LDA gives the (11-20) surface of NbVC (space group P3m1) (6.1 Å film) an electronic density of states near the Fermi level (within about 0.2 eV) of 0.972 states/eV per atom.
GGA-PBE gives a neutral Sb vacancy defect in GeSb2Te4 (space group R-3m) (28 atoms per supercell) (remark: doubtful: the average over energy may be far from the value at the Fermi level itself, and can even change the other way) an electronic density of states near the Fermi level (within about 0.4 eV) of 0.502 states/eV per atom.